First-principles data

Zn4HgS4Te (No. 160) / Stillinger-Weber (force field) / bulk modulus: 99 GPa
AlGaSTe2 (No. 9) / PBEsol / mean electron effective mass: 0.36 electron masses
TiAuZn (P4mm) / HISS / calculated band gap: 0.0 eV
TlGaTe2 (P3m1) / HSE12s / calculated band gap: 0.3 eV [measured: TlGaTe2 (I4/mcm): band gap 1.2 eV (indirect)]